rev-vdW-DF2 gives scheelite SrWO4 (space group I41/a) a conduction-band effective mass of 2.69 m_e.
PBE predicts that monoclinic NbWS4 (space group Cm, No. 8) (at the lattice parameters of NbWSe4) has an electronic density of states near the Fermi level (within about 0.2 eV) of 0.398 states/eV per atom.
HSE06@PBE gives monoclinic Ta2Nb4O15 (space group Cm, No. 8) a theoretical E_g of 4.7 eV.
LDA predicts that FePt2Mn (space group Pmmm) (remark: not the ground state) has a total magnetic moment per atom of 1.8 μB per atom.
PBEsol+D3(BJ) gives LuAl3O6 (space group R3) a c33 of 309.7 GPa, a c44 of 110.0 GPa, a ν_H of 0.265, a speed of sound (longitudinal, polycrystalline) of 7.536 km/s, a polycrystalline transverse sound velocity of 4.264 km/s and an elastic-constant Debye temperature T_D of 668.6 K.
PBE gives a two-dimensional crystal of Bi2P2SeS3Te2 (remark: doubtful) an IP of 5.4 eV.
HSE06@PBE predicts that rhombohedral BiAlO3 (space group R3c) (+1.8% shear strain between [0001] and [1-100]) has a theoretical E_g of 4.0 eV.
optB88-vdW gives monoclinic BiTaSe4 (space group Cm, No. 8) (+1% (100) biaxial strain) an electronic density of states near the Fermi level (within about 0.2 eV) of 0.348 states/eV per atom, a strain energy of 1.744 meV atom⁻¹ and a mean biaxial stress (tension positive) of 0.973 GPa.
PET-MAD-S 1.6 (machine-learned potential) gives hexagonal Nb6AlSiC4 (space group P-6m2, No. 187) a lowest zone-center optical phonon frequency (negative if imaginary) of 75.45 1/cm.
AM05 gives AlPtCu2 (space group P2/m) an electronic density of states near the Fermi level (within about 0.2 eV) of 0.354 states/eV per atom and a Fermi velocity averaged over the Fermi surface of 6.380 10⁵ m/s.
PBE gives orthorhombic TiNiSi (-3% [010] uniaxial strain) a theoretical E_g of 0.0 eV.
PBE+D3 gives a sheet of Ca2SnSe6O (remark: doubtful) a conduction band minimum below the vacuum level of 4.4 eV.